At the GW (G0W0@LDA) level, TlGeI3 (R3m, No. 160) shows a computed band-gap energy of 1.47 eV.
According to HSE06, cubic diamond (carbon) (biaxial ε_∥ = +1%, (001) plane) has a computed band-gap energy of 4.98 eV. Experiment gives unstrained C (diamond, Fd-3m) a band gap of 5.48 eV (CVD).
At the r²SCAN level, CaPbP (P-6m2) shows a computed band-gap energy of 0.00 eV.
According to GGA-PBEsol, an atomically thin sheet of NbWTe3S has a computed band-gap energy of 0.00 eV.
According to LDA, spinel disodium tungstate (biaxially strained by +2.4% in the (001) plane, cell otherwise fixed) has a computed band-gap energy of 4.51 eV.
According to HSE06@PBE, LaLuAl2O6 (I-42m, No. 121) has a computed band-gap energy of 5.64 eV.
At the HSE06@PBE level, Mg2SnSiN4 (C2) shows a computed band-gap energy of 3.45 eV.
According to PBE0@PBE, TlYS2 (R-3m, No. 166) (lattice parameters set to TlBiS2 values) has a computed band-gap energy of 2.89 eV.